First-principles data

r2SCAN0 run on delafossite CuInO2 (R-3m, no. 166) (remark: the highest of several in any direction) finished: zone-centre longitudinal optic mode frequency = 747 1/cm
revPBE+D3 run on Li3NiCoMnO6 (C2, no. 5) (remark: the highest of several in any direction) finished: zone-centre longitudinal optic mode frequency = 642 1/cm
revPBE run on rutile SnO2 (remark: the highest of several in any direction) finished: zone-centre longitudinal optic mode frequency = 666 1/cm
r2SCAN+D4 run on ilmenite NiTiO3 (R-3) (remark: the highest of several in any direction; with HSE06's ε∞) finished: zone-centre longitudinal optic mode frequency = 804 1/cm
r²SCAN run on orthorhombic YFeO3 (Pnma, no. 62) (remark: the highest of several in any direction; with HSE06's ε∞) finished: zone-centre longitudinal optic mode frequency = 689 1/cm
HSEsol run on wulfenite (PbMoO4) (remark: the highest of several in any direction) finished: zone-centre longitudinal optic mode frequency = 931 1/cm
r2SCAN+rVV10 run on pyrochlore La2Hf2O7 (Fd-3m) (remark: the highest of several) finished: zone-centre longitudinal optic mode frequency = 653 1/cm
r2SCANh run on 1T-PtS2 (remark: the highest of several in any direction) finished: zone-centre longitudinal optic mode frequency = 340 1/cm
PBE run on YbTe (Fm-3m, no. 225) (remark: the same as its TO mode, since it is a metal in this method) finished: zone-centre longitudinal optic mode frequency = 111 1/cm; vs measured: zone-centre LO phonon = 145 cm⁻¹ (IR)
PBE+D3 run on ZrSnS3 (Pnma) (remark: the highest of several in any direction) finished: zone-centre longitudinal optic mode frequency = 335 1/cm
RPBE run on CuAs2O4 (P42/mbc) (remark: it relaxed far from the starting structure; the highest of several in any direction) finished: zone-centre longitudinal optic mode frequency = 720 1/cm
PBEsol run on spinel CdCr2O4 (Fd-3m) (remark: the highest of several) finished: zone-centre longitudinal optic mode frequency = 632 1/cm